Calculated properties

* In2B4As3Bi3 (#156): r2SCAN ΔE_f 0.38 eV/atom
* CaRbCsCl4 (#107), under biaxial strain of -1.2% in the (001) plane: HSE06+BSE E_B of the lowest-lying direct exciton 1.072 eV, energy of the lowest optically active exciton 5.395 eV, refractive index at 589 nm including excitonic effects 1.755
* BaHfPb2O6 (P4mm): r2SCAN (remark: without LO-TO splitting) maximum zone-center phonon frequency (no LO-TO splitting) 701 cm-1
* stannite-type ZnCu2SiTe4: r2SCAN ΔE_f -0.23 eV/atom
* Sr4SbCl5 (#71): r2SCAN+D3(BJ)-ATM (remark: without LO-TO splitting) maximum zone-center phonon frequency (no LO-TO splitting) 205 cm-1
* PtCoCaO6 (#149), lattice fixed to that of CaIrPtO6: HSE06 (remark: doubtful: the run may have ended in a false, metastable or unconverged electronic or spin state) theoretical E_g 0.00 eV
* γ''-Ni3Nb (#139), -0.5% axial strain in the [110] direction: LDA density of states within about 0.2 eV of the Fermi energy 0.405 states/eV per atom, average Fermi velocity 4.154 10⁵ m/s, elastic strain energy 0.275 meV per atom, uniaxial stress σ (positive in tension) -1.531 GPa
* HfK2Cl4Br2 (#87), lattice fixed to that of Rb2HfCl4Br2: r2SCAN+D3(BJ)-ATM theoretical minimum direct band gap 4.207 eV
* YRa2SbO6 (#71), lattice fixed to that of Ra2YBiO6: PBEsol theoretical E_g 3.05 eV
* La3SbBi2 (#164): LDA ΔE_f -1.14 eV/atom
* AlGa3As3Sb (#160): HSE06 theoretical E_g 0.68 eV
* In2PSb (R3m): N12 mean atomic volume 29.6 A^3/atom
* PdRuSc2 (#123), lattice fixed to that of Sc2RuNi: BEEF-vdW density of states within about 0.2 eV of the Fermi energy 0.323 states/eV per atom
* YPtAs (P63mc): WC ΔE_f -1.24 eV/atom
* Be2Zn3S4Se (I-4m2): evGW0@r2SCAN theoretical minimum direct band gap 4.334 eV
* Cu3InGa2Te6 (Cm): LDA (remark: doubtful: it includes the strain energy of another functional's geometry) CuGaTe2–CuInTe2 mixing energy (R3m endmembers as reference) 0.117 meV per atom